Calculated properties

1. orthorhombic MgZn₃F₈ in Immm, orthorhombic: PBEsol volume 11.5 Å³ per atom